Computed values

Zr on Al's site next to Zr on Al's site in wurtzite AlN [P63mc] (charge +1, spin 1/2, about Cs symmetry, nucleus: Al with 4 N at 1.88 to 1.89 Å, 5.33 Å from the atom with the most spin) was studied in HSE06 hybrid DFT (remark: the isotropic part lacks core polarization), where its ²⁷Al principal hyperfine constant Aii (smallest in magnitude) equals 10.8 MHz, its aluminum-27 A-tensor principal value ranked second by magnitude equals 10.9 MHz and its principal ²⁷Al hyperfine coupling of largest magnitude equals 12.7 MHz.